Relaxed structures from a DFT study of the etch step (*N)2(*NH)SiF + HF(g) → (*N)(*NH)SiF2 + *NH (HF breaking the Si-N back bond (to *N), with a neighbouring group of the surface as the proton's relay) on β-Si3N4(0001) with 6.0 OH and 6.0 NH per nm²

They can include metastable forms, forms that only their symmetry keeps from distorting, and reference structures, such as a clean host or a free molecule. Many lattices were held, and may come from another functional. Learned potentials proposed many of the starting structures, and made any amorphous part.

A slab (2 F, 36 H, 60 N, 8 O and 45 Si atoms), relaxed in r2SCAN+rVV10 with the first 60 atoms held:
151
Lattice="13.1581 0 0 -6.5791 11.3953 0 0 0 22.5" pbc="T T F"
H 10.907 0.976 6
H 6.859 1.361 6
H 1.971 1.461 6
H 4.328 4.775 6
H 0.28 5.159 6
H 8.55 5.26 6
H -2.251 8.573 6
H 6.859 8.958 6
H 1.971 9.058 6
H 4.546 1.866 6.36
H -0.657 2.727 6.36
H 9.269 3.005 6.359
H -2.033 5.664 6.36
H 5.922 6.525 6.36
H 2.689 6.803 6.359
H 4.546 9.463 6.36
H -0.657 10.323 6.36
H -3.89 10.602 6.359
N 8.772 0 7.197
Si 10.487 0.212 7.197
Si 7.731 1.379 7.197
Si 1.52 2.207 7.197
N -0.203 2.392 7.197
N 4.609 2.426 7.197
N 8.752 2.779 7.197
N 2.193 3.798 7.197
Si 3.908 4.011 7.197
Si 1.152 5.177 7.197
Si 8.099 6.006 7.197
N -1.97 6.225 7.197
N 6.376 6.191 7.197
N 2.173 6.577 7.197
N -4.386 7.597 7.197
Si -2.672 7.809 7.197
Si 7.731 8.975 7.197
Si 1.52 9.804 7.197
N -0.203 9.989 7.197
N 4.609 10.023 7.197
N -4.406 10.375 7.197
N 4.386 0 8.649
N 10.985 1.02 8.649
N 1.97 1.372 8.649
N 6.783 1.406 8.649
Si 5.059 1.591 8.649
Si -1.152 2.42 8.649
Si 9.251 3.586 8.649
N -2.193 3.799 8.649
N 4.406 4.818 8.649
N 0.203 5.205 8.649
N 8.549 5.171 8.649
Si -1.52 5.389 8.649
Si 5.427 6.218 8.649
Si 2.672 7.384 8.649
N 4.386 7.597 8.649
N -2.173 8.617 8.649
N 1.97 8.969 8.649
N 6.782 9.003 8.649
Si 5.059 9.188 8.649
Si -1.152 10.017 8.649
Si -3.908 11.183 8.649
Si 10.492 0.2 10.101
Si 7.74 1.39 10.097
Si 1.517 2.214 10.088
N -0.214 2.395 10.107
N 4.621 2.412 10.099
N 8.766 2.789 10.097
N 2.197 3.803 10.103
Si 3.917 3.997 10.093
Si 1.159 5.184 10.094
Si 8.083 6.008 10.098
N -1.962 6.21 10.097
N 6.357 6.196 10.097
N 2.178 6.59 10.102
N 8.77 7.594 10.111
Si -2.67 7.798 10.098
Si 7.737 8.983 10.097
Si 1.5 9.804 10.099
N -0.223 9.993 10.101
N 4.611 10.007 10.101
N -4.402 10.389 10.097
N 2.193 11.393 10.125
N 2.009 1.401 11.525
N 6.799 1.421 11.547
N 4.421 4.793 11.542
N 0.213 5.19 11.546
N 8.517 5.172 11.547
N -2.19 8.609 11.54
N 6.788 8.999 11.538
N 10.985 1.003 11.564
Si 5.078 1.583 11.56
Si -1.156 2.41 11.574
Si 9.245 3.609 11.558
Si -1.511 5.393 11.566
Si 5.419 6.204 11.564
Si 2.654 7.395 11.57
N 1.938 8.968 11.551
Si 5.076 9.174 11.559
Si -1.176 9.998 11.564
Si -3.915 11.196 11.56
N 4.387 0.001 11.662
N 10.964 3.796 11.658
N 4.374 7.59 11.669
N -2.013 6.282 12.924
N -4.46 10.347 12.932
Si 10.453 0.204 12.995
Si 7.726 1.354 13.01
Si 1.547 2.221 12.966
N -0.143 2.379 12.967
N 4.591 2.45 12.972
N 8.753 2.727 12.957
Si 3.902 4.02 13.003
Si 1.146 5.139 12.996
Si 8.126 6.017 13.019
N 6.413 6.21 12.969
N 2.152 6.526 12.983
Si -2.702 7.837 13.016
Si 7.721 8.961 13.011
Si 1.519 9.802 13.015
N -0.175 10.002 12.964
N 4.557 10.032 12.967
N 2.207 3.79 13.093
N 8.758 7.603 13.136
N 2.182 11.383 13.152
H 9.515 2.676 13.629
H 2.934 6.419 13.633
H 6.116 6.934 13.627
H 4.085 9.4 13.616
H 4.179 1.825 13.663
H -0.512 10.665 13.661
H -0.635 2.04 13.793
H -2.154 5.73 13.762
H -3.93 10.54 13.776
F 2.043 1.39 14.234
H 5.241 5.222 14.244
O 10.963 1.105 14.29
O 6.775 1.326 14.338
H 6.072 1.994 14.295
H 8.399 4.241 14.259
O 4.326 4.897 14.312
O 8.618 5.183 14.332
H 1.854 8.035 14.266
O -2.256 8.667 14.346
O 6.738 8.91 14.316
O 2.058 8.985 14.325
H 6.035 9.576 14.254
H -0.355 4.363 14.391
O 0.218 5.142 14.364
H -1.313 8.879 14.353
H 10.612 0.832 15.144
H 1.067 4.411 15.744
F 1.272 3.736 16.363

A slab (2 F, 36 H, 60 N, 8 O and 45 Si atoms), relaxed in r2SCAN+rVV10 with the first 60 atoms held:
151
Lattice="13.1581 0 0 -6.5791 11.3953 0 0 0 22.5" pbc="T T F"
H 10.907 0.976 6
H 6.859 1.361 6
H 1.971 1.461 6
H 4.328 4.775 6
H 0.28 5.159 6
H 8.55 5.26 6
H -2.251 8.573 6
H 6.859 8.958 6
H 1.971 9.058 6
H 4.546 1.866 6.36
H -0.657 2.727 6.36
H 9.269 3.005 6.359
H -2.033 5.664 6.36
H 5.922 6.525 6.36
H 2.689 6.803 6.359
H 4.546 9.463 6.36
H -0.657 10.323 6.36
H -3.89 10.602 6.359
N 8.772 0 7.197
Si 10.487 0.212 7.197
Si 7.731 1.379 7.197
Si 1.52 2.207 7.197
N -0.203 2.392 7.197
N 4.609 2.426 7.197
N 8.752 2.779 7.197
N 2.193 3.798 7.197
Si 3.908 4.011 7.197
Si 1.152 5.177 7.197
Si 8.099 6.006 7.197
N -1.97 6.225 7.197
N 6.376 6.191 7.197
N 2.173 6.577 7.197
N -4.386 7.597 7.197
Si -2.672 7.809 7.197
Si 7.731 8.975 7.197
Si 1.52 9.804 7.197
N -0.203 9.989 7.197
N 4.609 10.023 7.197
N -4.406 10.375 7.197
N 4.386 0 8.649
N 10.985 1.02 8.649
N 1.97 1.372 8.649
N 6.783 1.406 8.649
Si 5.059 1.591 8.649
Si -1.152 2.42 8.649
Si 9.251 3.586 8.649
N -2.193 3.799 8.649
N 4.406 4.818 8.649
N 0.203 5.205 8.649
N 8.549 5.171 8.649
Si -1.52 5.389 8.649
Si 5.427 6.218 8.649
Si 2.672 7.384 8.649
N 4.386 7.597 8.649
N -2.173 8.617 8.649
N 1.97 8.969 8.649
N 6.782 9.003 8.649
Si 5.059 9.188 8.649
Si -1.152 10.017 8.649
Si -3.908 11.183 8.649
N 8.774 0.011 10.123
Si 10.496 0.206 10.102
Si 7.741 1.399 10.096
Si 1.493 2.188 10.131
N -0.226 2.408 10.097
N 4.603 2.409 10.095
N 8.763 2.797 10.098
Si 3.913 4.001 10.113
Si 1.158 5.179 10.116
Si 8.082 6.006 10.097
N -1.957 6.215 10.097
N 6.36 6.203 10.09
N 2.189 6.582 10.098
N 8.771 7.586 10.117
Si -2.668 7.799 10.095
Si 7.738 8.969 10.094
Si 1.509 9.817 10.089
N -0.212 9.997 10.088
N 4.62 10.016 10.099
N -4.353 10.33 10.063
N 2.194 3.777 10.177
N 1.846 1.209 11.542
N 6.795 1.452 11.545
Si -1.193 2.461 11.539
N 8.509 5.181 11.549
Si 2.665 7.424 11.548
N -2.174 8.611 11.533
N 1.938 8.988 11.537
Si -1.151 9.994 11.547
Si -3.849 11.108 11.514
N 4.415 0.002 11.621
N 10.991 1.018 11.56
Si 5.076 1.593 11.551
Si 9.232 3.625 11.557
N 10.945 3.828 11.637
N 4.436 4.802 11.562
N 0.229 5.227 11.574
Si -1.496 5.409 11.569
Si 5.426 6.225 11.555
N 4.387 7.608 11.646
N 6.808 9.049 11.554
Si 5.082 9.196 11.568
N -0.135 2.541 12.884
N -1.998 6.286 12.926
N 6.439 6.269 12.94
N -4.305 10.286 12.934
Si 10.453 0.226 13.003
Si 0.983 1.287 13.004
Si 7.717 1.379 13.012
N 4.522 2.42 12.953
N 8.747 2.749 12.961
Si 1.146 5.205 13.049
Si 8.141 6.031 13.022
N 2.164 6.596 12.966
Si -2.676 7.831 13.015
Si 7.754 8.966 13.021
Si 1.526 9.826 13.003
N -0.171 10.021 12.956
N 4.49 10.025 12.955
N 8.751 0.015 13.149
Si 3.987 4.053 13.064
N -4.37 7.608 13.145
F 0.066 0.053 13.421
N 2.315 4.017 13.38
H 3.968 1.799 13.537
H 9.521 2.682 13.62
H 2.959 6.468 13.592
H 6.127 6.974 13.609
H 4.004 9.391 13.588
H -0.494 10.718 13.627
H -0.66 2.716 13.736
H -3.588 10.266 13.655
H -1.914 5.779 13.8
H 2.048 3.287 14.022
H 5.969 1.951 14.202
H 8.382 4.238 14.24
H 5.535 5.172 14.156
H 1.873 8.042 14.193
O 10.911 1.159 14.293
F 1.916 1.431 14.303
O 6.731 1.352 14.314
O 4.64 4.829 14.342
O 0.098 5.218 14.321
O 8.571 5.185 14.344
O -2.206 8.673 14.333
H -1.273 8.932 14.28
O 6.768 8.901 14.321
O 2.036 8.997 14.318
H 6.077 9.579 14.289
H 10.471 0.908 15.112
H 0.514 5.038 15.169

A slab (2 F, 36 H, 60 N, 8 O and 45 Si atoms), relaxed in r2SCAN+rVV10 with the first 60 atoms held:
151
Lattice="13.1581 0 0 -6.5791 11.3953 0 0 0 22.5" pbc="T T F"
H 10.907 0.976 6
H 6.859 1.361 6
H 1.971 1.461 6
H 4.328 4.775 6
H 0.28 5.159 6
H 8.55 5.26 6
H -2.251 8.573 6
H 6.859 8.958 6
H 1.971 9.058 6
H 4.546 1.866 6.36
H -0.657 2.727 6.36
H 9.269 3.005 6.359
H -2.033 5.664 6.36
H 5.922 6.525 6.36
H 2.689 6.803 6.359
H 4.546 9.463 6.36
H -0.657 10.323 6.36
H -3.89 10.602 6.359
N 8.772 0 7.197
Si 10.487 0.212 7.197
Si 7.731 1.379 7.197
Si 1.52 2.207 7.197
N -0.203 2.392 7.197
N 4.609 2.426 7.197
N 8.752 2.779 7.197
N 2.193 3.798 7.197
Si 3.908 4.011 7.197
Si 1.152 5.177 7.197
Si 8.099 6.006 7.197
N -1.97 6.225 7.197
N 6.376 6.191 7.197
N 2.173 6.577 7.197
N -4.386 7.597 7.197
Si -2.672 7.809 7.197
Si 7.731 8.975 7.197
Si 1.52 9.804 7.197
N -0.203 9.989 7.197
N 4.609 10.023 7.197
N -4.406 10.375 7.197
N 4.386 0 8.649
N 10.985 1.02 8.649
N 1.97 1.372 8.649
N 6.783 1.406 8.649
Si 5.059 1.591 8.649
Si -1.152 2.42 8.649
Si 9.251 3.586 8.649
N -2.193 3.799 8.649
N 4.406 4.818 8.649
N 0.203 5.205 8.649
N 8.549 5.171 8.649
Si -1.52 5.389 8.649
Si 5.427 6.218 8.649
Si 2.672 7.384 8.649
N 4.386 7.597 8.649
N -2.173 8.617 8.649
N 1.97 8.969 8.649
N 6.782 9.003 8.649
Si 5.059 9.188 8.649
Si -1.152 10.017 8.649
Si -3.908 11.183 8.649
Si 10.493 0.199 10.096
Si 7.741 1.386 10.099
Si 1.507 2.213 10.093
N -0.219 2.4 10.101
N 4.616 2.413 10.098
N 8.765 2.79 10.103
N 2.192 3.803 10.12
Si 3.913 3.998 10.092
Si 1.158 5.193 10.099
Si 8.087 6.007 10.099
N -1.967 6.203 10.1
N 6.36 6.196 10.097
N 2.184 6.592 10.1
N -4.384 7.594 10.114
Si -2.664 7.795 10.1
Si 7.74 8.984 10.096
Si 1.502 9.808 10.096
N -0.223 9.991 10.1
N 4.616 10.008 10.098
N -4.4 10.391 10.101
N 2.195 11.394 10.109
N 10.999 0.996 11.545
N 1.963 1.391 11.543
N 6.801 1.41 11.548
N 4.405 4.812 11.54
Si 5.41 6.22 11.549
N 1.939 8.975 11.546
N 6.795 8.996 11.54
Si 5.082 1.579 11.557
Si -1.161 2.403 11.568
Si 9.235 3.598 11.574
N 0.217 5.227 11.552
N 8.51 5.169 11.554
Si -1.509 5.385 11.568
Si 2.661 7.411 11.56
N -2.165 8.588 11.551
Si 5.082 9.19 11.561
Si -1.169 9.999 11.566
Si -3.916 11.199 11.567
N 10.962 3.793 11.675
N 4.381 7.605 11.659
N -2.194 11.392 11.651
N 4.555 2.456 12.922
N -4.448 10.343 12.94
Si 10.467 0.223 13.008
Si 7.716 1.353 13.027
Si 1.552 2.235 12.984
N -0.148 2.414 12.973
N 8.732 2.737 12.985
Si 3.892 4.012 12.985
Si 1.145 5.171 13.018
Si 8.106 6.015 13.019
N -2.024 6.244 12.968
N 6.387 6.222 12.983
N 2.176 6.538 12.967
Si -2.702 7.828 13.022
Si 7.728 8.964 13.011
Si 1.534 9.82 13.011
N -0.169 10.011 12.969
N 4.576 10.048 12.965
N 8.775 0 13.111
N 8.758 7.593 13.131
N 2.197 3.817 13.16
H 9.503 2.645 13.65
H -0.459 3.122 13.64
H -2.489 5.624 13.634
H 6.133 7.007 13.591
H 4.124 9.427 13.637
H 2.927 6.487 13.654
H -0.489 10.701 13.651
H 4.465 1.883 13.754
H -3.914 10.537 13.782
H 5.313 5.314 14.001
H -0.572 5.759 14.243
O 10.91 1.097 14.315
O 6.751 1.229 14.326
F 2.04 1.4 14.252
H 11.841 1.369 14.279
H 8.41 4.249 14.287
O 4.477 4.848 14.293
O 0.167 5.129 14.323
O 8.621 5.195 14.33
H 1.833 8.062 14.29
O -2.239 8.663 14.34
O 6.746 8.888 14.315
H -1.32 8.969 14.281
O 2.067 9.003 14.321
H 6.053 9.567 14.289
H 6.406 2.006 14.805
H 5.159 3.87 15.302
F 5.69 3.214 15.776

A slab (2 F, 36 H, 60 N, 8 O and 45 Si atoms), relaxed in r2SCAN+rVV10 with the first 60 atoms held:
151
Lattice="13.1581 0 0 -6.5791 11.3953 0 0 0 22.5" pbc="T T F"
H 10.907 0.976 6
H 6.859 1.361 6
H 1.971 1.461 6
H 4.328 4.775 6
H 0.28 5.159 6
H 8.55 5.26 6
H -2.251 8.573 6
H 6.859 8.958 6
H 1.971 9.058 6
H 4.546 1.866 6.36
H -0.657 2.727 6.36
H 9.269 3.005 6.359
H -2.033 5.664 6.36
H 5.922 6.525 6.36
H 2.689 6.803 6.359
H 4.546 9.463 6.36
H -0.657 10.323 6.36
H -3.89 10.602 6.359
N 8.772 0 7.197
Si 10.487 0.212 7.197
Si 7.731 1.379 7.197
Si 1.52 2.207 7.197
N -0.203 2.392 7.197
N 4.609 2.426 7.197
N 8.752 2.779 7.197
N 2.193 3.798 7.197
Si 3.908 4.011 7.197
Si 1.152 5.177 7.197
Si 8.099 6.006 7.197
N -1.97 6.225 7.197
N 6.376 6.191 7.197
N 2.173 6.577 7.197
N -4.386 7.597 7.197
Si -2.672 7.809 7.197
Si 7.731 8.975 7.197
Si 1.52 9.804 7.197
N -0.203 9.989 7.197
N 4.609 10.023 7.197
N -4.406 10.375 7.197
N 4.386 0 8.649
N 10.985 1.02 8.649
N 1.97 1.372 8.649
N 6.783 1.406 8.649
Si 5.059 1.591 8.649
Si -1.152 2.42 8.649
Si 9.251 3.586 8.649
N -2.193 3.799 8.649
N 4.406 4.818 8.649
N 0.203 5.205 8.649
N 8.549 5.171 8.649
Si -1.52 5.389 8.649
Si 5.427 6.218 8.649
Si 2.672 7.384 8.649
N 4.386 7.597 8.649
N -2.173 8.617 8.649
N 1.97 8.969 8.649
N 6.782 9.003 8.649
Si 5.059 9.188 8.649
Si -1.152 10.017 8.649
Si -3.908 11.183 8.649
Si 10.488 0.197 10.098
Si 7.739 1.39 10.096
Si 1.511 2.215 10.091
N -0.217 2.392 10.101
N 4.614 2.412 10.098
N 8.766 2.79 10.098
N 2.192 3.806 10.12
Si 3.914 3.999 10.097
Si 1.16 5.195 10.097
Si 8.086 6.007 10.098
N -1.966 6.204 10.101
N 6.359 6.19 10.099
N 2.187 6.592 10.099
N -4.383 7.594 10.113
Si -2.664 7.795 10.1
Si 7.741 8.983 10.096
Si 1.501 9.807 10.096
N -0.224 9.994 10.101
N 4.616 10.007 10.1
N -4.397 10.39 10.1
N 2.189 11.394 10.111
N 10.98 0.995 11.55
N 1.984 1.399 11.537
N 6.797 1.43 11.546
N 8.527 5.172 11.547
N 1.942 8.973 11.545
N 6.8 8.998 11.541
Si 5.077 1.587 11.559
Si -1.164 2.39 11.564
Si 9.246 3.599 11.564
N 4.412 4.796 11.55
N 0.217 5.232 11.553
Si -1.508 5.38 11.564
Si 5.417 6.206 11.564
Si 2.673 7.41 11.557
N -2.159 8.587 11.552
Si 5.087 9.188 11.564
Si -1.169 10.002 11.568
Si -3.917 11.199 11.566
N 4.385 0.002 11.662
N -2.189 3.79 11.664
N 4.39 7.601 11.66
N -0.15 2.366 12.945
N -4.446 10.34 12.938
Si 10.469 0.22 13.02
Si 7.732 1.355 13.01
Si 1.535 2.229 12.975
N 4.56 2.452 12.962
N 8.755 2.732 12.969
Si 3.889 4.029 13.018
Si 1.16 5.175 13.004
Si 8.117 6.013 13.014
N -2.006 6.238 12.98
N 6.411 6.209 12.972
N 2.196 6.533 12.957
Si -2.691 7.829 13.026
Si 7.733 8.955 13.011
Si 1.534 9.813 13.011
N -0.168 10.011 12.97
N 4.582 10.049 12.972
N 8.773 7.591 13.133
N 2.189 11.391 13.119
N 2.183 3.809 13.164
H 9.519 2.645 13.642
H -2.514 5.62 13.62
H 2.962 6.45 13.627
H 6.117 6.936 13.629
H 4.132 9.426 13.643
H -0.478 10.714 13.642
H 4.169 1.822 13.659
H -0.559 2.823 13.76
H -3.913 10.532 13.78
H -0.61 5.846 14.096
F 2.056 1.4 14.239
H 5.262 5.213 14.24
O 6.756 1.31 14.318
H 6.068 1.992 14.288
H 8.463 4.238 14.259
O 4.347 4.892 14.324
O 8.652 5.189 14.317
O 0.166 5.273 14.318
H 1.865 8.042 14.265
O -2.219 8.661 14.341
O 6.758 8.885 14.32
H -1.304 8.976 14.271
O 2.067 8.99 14.316
H 6.061 9.56 14.287
O 10.824 1.082 14.356
H 11.735 1.279 14.594
H -0.334 4.123 15.233
F -0.742 3.317 15.574

A slab (2 F, 36 H, 60 N, 8 O and 45 Si atoms), relaxed in r2SCAN+rVV10 with the first 60 atoms held:
151
Lattice="13.1581 0 0 -6.5791 11.3953 0 0 0 22.5" pbc="T T F"
H 10.907 0.976 6
H 6.859 1.361 6
H 1.971 1.461 6
H 4.328 4.775 6
H 0.28 5.159 6
H 8.55 5.26 6
H -2.251 8.573 6
H 6.859 8.958 6
H 1.971 9.058 6
H 4.546 1.866 6.36
H -0.657 2.727 6.36
H 9.269 3.005 6.359
H -2.033 5.664 6.36
H 5.922 6.525 6.36
H 2.689 6.803 6.359
H 4.546 9.463 6.36
H -0.657 10.323 6.36
H -3.89 10.602 6.359
N 8.772 0 7.197
Si 10.487 0.212 7.197
Si 7.731 1.379 7.197
Si 1.52 2.207 7.197
N -0.203 2.392 7.197
N 4.609 2.426 7.197
N 8.752 2.779 7.197
N 2.193 3.798 7.197
Si 3.908 4.011 7.197
Si 1.152 5.177 7.197
Si 8.099 6.006 7.197
N -1.97 6.225 7.197
N 6.376 6.191 7.197
N 2.173 6.577 7.197
N -4.386 7.597 7.197
Si -2.672 7.809 7.197
Si 7.731 8.975 7.197
Si 1.52 9.804 7.197
N -0.203 9.989 7.197
N 4.609 10.023 7.197
N -4.406 10.375 7.197
N 4.386 0 8.649
N 10.985 1.02 8.649
N 1.97 1.372 8.649
N 6.783 1.406 8.649
Si 5.059 1.591 8.649
Si -1.152 2.42 8.649
Si 9.251 3.586 8.649
N -2.193 3.799 8.649
N 4.406 4.818 8.649
N 0.203 5.205 8.649
N 8.549 5.171 8.649
Si -1.52 5.389 8.649
Si 5.427 6.218 8.649
Si 2.672 7.384 8.649
N 4.386 7.597 8.649
N -2.173 8.617 8.649
N 1.97 8.969 8.649
N 6.782 9.003 8.649
Si 5.059 9.188 8.649
Si -1.152 10.017 8.649
Si -3.908 11.183 8.649
Si 10.493 0.2 10.099
Si 7.739 1.382 10.099
Si 1.504 2.214 10.093
N -0.221 2.4 10.103
N 4.616 2.413 10.097
N 8.759 2.791 10.102
N 2.192 3.803 10.12
Si 3.913 3.997 10.091
Si 1.159 5.193 10.097
Si 8.091 6.009 10.1
N -1.967 6.207 10.097
N 6.362 6.193 10.099
N 2.186 6.59 10.099
N -4.384 7.598 10.116
Si -2.664 7.797 10.098
Si 7.738 8.987 10.096
Si 1.502 9.807 10.096
N -0.223 9.987 10.099
N 4.616 10.008 10.097
N -4.402 10.393 10.101
N 2.197 11.392 10.107
N 10.996 0.997 11.549
N 1.962 1.394 11.543
N 6.796 1.38 11.541
N 4.405 4.811 11.54
Si 5.41 6.217 11.549
N -2.168 8.592 11.549
N 1.937 8.971 11.546
N 6.792 8.999 11.54
Si 5.084 1.576 11.554
Si -1.168 2.404 11.571
Si 9.232 3.592 11.575
N 0.218 5.229 11.55
N 8.53 5.181 11.56
Si -1.508 5.384 11.561
Si 2.662 7.41 11.559
Si 5.076 9.194 11.562
Si -1.169 10.002 11.565
Si -3.918 11.203 11.566
N 10.961 3.798 11.669
N 4.383 7.604 11.661
N -2.198 11.391 11.651
N 4.556 2.453 12.92
N 8.694 2.734 12.943
N -4.451 10.35 12.942
Si 10.458 0.235 13.02
Si 7.713 1.353 13.024
Si 1.548 2.236 12.984
N -0.15 2.416 12.972
Si 3.893 4.008 12.984
Si 1.146 5.171 13.017
Si 8.109 6.019 13.007
N -2.022 6.25 12.96
N 6.39 6.221 12.987
N 2.18 6.536 12.966
Si -2.702 7.834 13.016
Si 7.723 8.975 13.009
Si 1.531 9.816 13.013
N -0.175 10.003 12.974
N 4.567 10.051 12.963
N 8.754 7.604 13.139
N 2.188 11.389 13.115
N 2.198 3.816 13.163
H -0.473 3.108 13.649
H -2.48 5.615 13.614
H 2.935 6.479 13.648
H 6.135 7.02 13.577
H 4.107 9.43 13.63
H -0.487 10.706 13.647
H 4.476 1.883 13.755
H 9.175 2.987 13.799
H -3.922 10.551 13.784
H 5.321 5.298 14.001
H -0.571 5.775 14.219
O 10.924 1.067 14.34
O 6.753 1.232 14.331
H 11.854 1.333 14.3
F 2.035 1.402 14.254
O 4.478 4.844 14.291
O 0.164 5.143 14.32
O 8.641 5.151 14.303
H 1.835 8.047 14.27
O -2.238 8.652 14.345
O 6.74 8.894 14.315
H -1.324 8.974 14.274
O 2.059 8.989 14.321
H 6.031 9.558 14.27
H 6.405 2.012 14.799
H 8.62 5.636 15.134
H 5.102 3.844 15.319
F 5.581 3.165 15.815

A slab (2 F, 36 H, 60 N, 8 O and 45 Si atoms), relaxed in r2SCAN+rVV10 with the first 60 atoms held:
151
Lattice="13.1581 0 0 -6.5791 11.3953 0 0 0 22.5" pbc="T T F"
H 10.907 0.976 6
H 6.859 1.361 6
H 1.971 1.461 6
H 4.328 4.775 6
H 0.28 5.159 6
H 8.55 5.26 6
H -2.251 8.573 6
H 6.859 8.958 6
H 1.971 9.058 6
H 4.546 1.866 6.36
H -0.657 2.727 6.36
H 9.269 3.005 6.359
H -2.033 5.664 6.36
H 5.922 6.525 6.36
H 2.689 6.803 6.359
H 4.546 9.463 6.36
H -0.657 10.323 6.36
H -3.89 10.602 6.359
N 8.772 0 7.197
Si 10.487 0.212 7.197
Si 7.731 1.379 7.197
Si 1.52 2.207 7.197
N -0.203 2.392 7.197
N 4.609 2.426 7.197
N 8.752 2.779 7.197
N 2.193 3.798 7.197
Si 3.908 4.011 7.197
Si 1.152 5.177 7.197
Si 8.099 6.006 7.197
N -1.97 6.225 7.197
N 6.376 6.191 7.197
N 2.173 6.577 7.197
N -4.386 7.597 7.197
Si -2.672 7.809 7.197
Si 7.731 8.975 7.197
Si 1.52 9.804 7.197
N -0.203 9.989 7.197
N 4.609 10.023 7.197
N -4.406 10.375 7.197
N 4.386 0 8.649
N 10.985 1.02 8.649
N 1.97 1.372 8.649
N 6.783 1.406 8.649
Si 5.059 1.591 8.649
Si -1.152 2.42 8.649
Si 9.251 3.586 8.649
N -2.193 3.799 8.649
N 4.406 4.818 8.649
N 0.203 5.205 8.649
N 8.549 5.171 8.649
Si -1.52 5.389 8.649
Si 5.427 6.218 8.649
Si 2.672 7.384 8.649
N 4.386 7.597 8.649
N -2.173 8.617 8.649
N 1.97 8.969 8.649
N 6.782 9.003 8.649
Si 5.059 9.188 8.649
Si -1.152 10.017 8.649
Si -3.908 11.183 8.649
Si 10.489 0.2 10.1
Si 7.738 1.384 10.094
Si 1.513 2.215 10.087
N -0.215 2.394 10.105
N 4.619 2.414 10.097
N 8.759 2.789 10.1
N 2.195 3.806 10.116
Si 3.917 3.999 10.095
Si 1.159 5.19 10.099
Si 8.088 6.01 10.101
N -1.958 6.214 10.093
N 6.359 6.192 10.1
N 2.182 6.591 10.102
N -4.386 7.598 10.113
Si -2.667 7.799 10.097
Si 7.737 8.984 10.097
Si 1.5 9.805 10.097
N -0.223 9.99 10.099
N 4.615 10.008 10.1
N -4.404 10.393 10.098
N 2.193 11.391 10.115
N 2.006 1.405 11.528
N 6.79 1.378 11.534
N 4.416 4.798 11.547
N -2.182 8.609 11.54
N 1.941 8.972 11.549
N 6.793 8.999 11.542
N 10.968 1.01 11.553
Si 5.08 1.578 11.553
Si -1.17 2.407 11.566
Si 9.239 3.605 11.564
N 10.963 3.8 11.641
N 0.213 5.205 11.56
N 8.538 5.188 11.554
Si -1.516 5.387 11.557
Si 5.423 6.208 11.567
Si 2.664 7.406 11.563
Si 5.078 9.189 11.565
Si -1.171 10.003 11.563
Si -3.917 11.198 11.561
N 4.381 0 11.663
N 4.384 7.597 11.674
N -0.147 2.359 12.939
N 8.7 2.742 12.928
N -1.999 6.28 12.921
N -4.458 10.354 12.938
Si 10.453 0.239 13.012
Si 7.72 1.365 13.002
Si 1.531 2.218 12.963
N 4.584 2.449 12.96
Si 3.902 4.019 13.005
Si 1.148 5.149 12.999
Si 8.131 6.022 13.019
N 6.419 6.204 12.977
N 2.165 6.527 12.967
Si -2.689 7.839 13.013
Si 7.725 8.968 13.013
Si 1.527 9.812 13.013
N -0.174 10.003 12.968
N 4.564 10.062 12.96
N 2.199 3.793 13.143
N -4.389 7.609 13.147
N 2.178 11.394 13.149
H 2.94 6.436 13.625
H 6.121 6.933 13.629
H 4.124 9.436 13.636
H -0.498 10.691 13.648
H 4.195 1.818 13.657
H -2.212 5.682 13.712
H -0.669 2.303 13.809
H 8.9 3.23 13.796
H -3.905 10.529 13.772
H 5.26 5.206 14.237
H 1.845 8.036 14.244
O 10.988 1.071 14.33
O 6.773 1.339 14.337
F 2.03 1.411 14.253
H 6.099 2.034 14.307
O 4.343 4.884 14.32
O 8.588 5.134 14.323
O -2.236 8.667 14.342
H -1.303 8.927 14.303
O 6.745 8.908 14.322
O 2.053 8.982 14.32
H 6.063 9.598 14.285
O 0.255 5.134 14.417
H 10.323 1.191 15.014
H 0.727 4.576 15.049
H 9.162 5.549 14.979
H -1.114 5.327 15.185
F -1.955 5.287 15.648
